Simulation summary

formula  system  theory  remark  minimum lanthanum–carbon separation r_min [Å]  k_stretch(La–C) for the nearest C [eV/Å²]  distance from La to each of its 2nd to 4th closest C neighbours [Å]  bond-stretching force constant between lanthanum and each of its 2nd to 4th closest carbon atoms [eV/Å²]
cubic diamond (carbon)  La_C center, q = +1  PBEsol  from a small supercell, whose images affect the defect strongly  1.90  23.9  2.04  21.8